DFT results

ωB97M-V//ωB97X-D3(BJ) run on gaseous HfCl3(Me-amd), name: trichloro(N,N'-dimethylacetamidinato)hafnium (remark: not checked against measurements) finished: vertical ionization energy = 8.68 eV, adiabatic ionization energy = 8.29 eV, vertical electron affinity = 0.02 eV, adiabatic electron affinity = 0.49 eV, anion vertical detachment energy = 1.63 eV
rev-vdW-DF2//r2SCAN+rVV10 run on clean tungsten (110) surface, reaction AlMe3 → C3H8Al* + H* (by C-H scission; AlMe3 = trimethylaluminium), 1.13 nm² cell (remark: not checked against measurements) finished: reaction energy (from the separated reactants to the adsorbed products) = -2.32 eV
B3LYP-D4/C-PCM run on intermediate in the aqueous cleavage of the Si-N bond of Si(OH)3-NH2 (a cluster model of silicon nitride) by water (helped by HF), 3 further explicit waters, etchant at 1 mol/L, associative path; at this point: adduct finished: Si-N distance (bond to the leaving group) = 1.939 Å
PBEsol run on non-crystalline Ti54C36N10, melt-quenched (remark: some light atoms bonded to each other; a learned potential made the glass) finished: density = 4.69 g/cm³
LDA run on strontium- and fluorine-doped TiO2 anatase (1 Sr in place of titanium and 2 F in place of oxygen in 8 formula units), lowest arrangement found, stress-free, space group P-42m, the ideal anatase cell's axes a ≤ b, single domain at 0 K and fixed strain (remark: the same calculation in r2SCAN+rVV10 missed its lab check) finished: permittivity between fields of ±1 MV/cm (along b) = 39.0, polarization induced by 1 MV/cm (along b) = 3.36 μC/cm², energy density stored at 1 MV/cm (along b) = 1.66 J/cm³
PBE0-D3(BJ) run on gaseous [MnI2]2 (remark: a ground state's spin is unsure) finished: energy of the undecet relative to the singlet = 8.7 kJ/mol
PBEsol run on iridium [Fm-3m, no. 225], point defect F_i (remark: not checked against measurements; may not be converged with the cell's size) finished: formation energy relative to that of F's most stable site = 2.64 eV
HSE06-D3(BJ)//r2SCAN+rVV10 run on amorphous SiO2 with 1.4 free OH per nm², etch step (*O)2SiF2 + HF(g) + HF(g) → (*O)SiF3 + *OH + HF(g) (HF breaking the Si-O back bond, with a second HF as the proton's relay; once the site has reacted with 1 HF), at the Si that starts bonded to F at 1.58, F at 1.58, O at 1.59 and O at 1.60 Å, whose 1.60 Å bond breaks, 1.45 nm² cell (remark: not checked against measurements; a better way to the gas may need less; one patch of a glass that a learned potential made; one site of one small amorphous model; the surface is metastable, as it has a lower form) finished: desorption energy of the gaseous product = 0.45 eV